{"compound": "monoclinic Ta2Nb4As3Bi3", "space_group": "Cm, monoclinic", "system": "under biaxial strain of +1.5% in the (100) plane", "method": "r²SCAN", "computed energy band gap [eV]": 0.00}
{"compound": "monoclinic AlBiO3", "space_group": "P2_1/m, monoclinic", "method": "GAM", "ΘD (elastic) [K]": 322.6}
{"compound": "hexagonal ZnTe", "space_group": "P6_3mc, hexagonal", "system": "under biaxial strain of +1% in the (0001) plane", "measured": "unstrained ZnTe (F-43m): band gap 2.26 eV (bulk)", "method": "HSE06@PBE", "computed energy band gap [eV]": 2.03}
{"compound": "tetragonal AgPdCaSi2", "space_group": "I-4m2, tetragonal", "method": "PBEsol+DMFT", "largest long-lived d-shell local moment in the paramagnetic state [μ_B]": 0.000, "maximum instantaneous local moment of a d shell [μ_B]": 0.683, "quasiparticle mass renormalization": 1.005}
{"compound": "Pt2GaSn", "space_group": "Fdd2", "method": "r²SCAN", "ΘD (elastic) [K]": 225.5}
{"compound": "CsAgBr2", "space_group": "P4/nmm", "method": "PBEsol", "average electron effective mass [mₑ]": 0.26}
{"compound": "tetragonal Co2ZrGe3", "space_group": "I4/mmm, tetragonal", "method": "r²SCAN", "D_calc [g/cm³]": 7.802, "average nearest-neighbor distance [Å]": 2.377, "length of lattice vector a [Å]": 3.916, "lattice constant c [Å]": 23.71, "average distance from the Co site to its first coordination shell [Å]": 2.297}
{"compound": "C14H10Cl4FeO2S7", "space_group": "P-1", "method": "rVV10", "max. atomic spin moment ms [μ_B]": 3.694}
{"compound": "Mg4Sn3", "space_group": "Immm", "system": "at 2 GPa", "method": "optB88-vdW", "density of states within about 0.2 eV of the Fermi energy [states/eV per atom]": 0.390}
{"compound": "triclinic C6H8B2Se4", "space_group": "P-1, triclinic", "method": "LDA", "average electron effective mass [mₑ]": 2.07}
{"compound": "trigonal La2Cs2OSe3", "space_group": "P3m1, trigonal", "method": "r²SCAN", "volume [Å³/atom]": 31.6}
{"compound": "triclinic CH3N3O2Se", "space_group": "P-1, triclinic", "system": "under biaxial strain of -0.8% in the (010) plane", "method": "r²SCAN+D3(BJ)", "remark": "doubtful", "average electron effective mass [mₑ]": 3.58}